DFT results

crystal, symmetry, theory, result
ordered Ga0.5Al0.5, R-3m, RPBE, "near-Fermi-level density of states (DOS, window half-width ≈ 0.2 eV) 0.391 states/eV per atom; average electron speed at the Fermi level 14.28 10⁵ m/s"
Mo2STe3, P3m1, LDA, calculated largest gap near EF 0.221 eV; calculated E_gap (HOMO-LUMO) 0.221 eV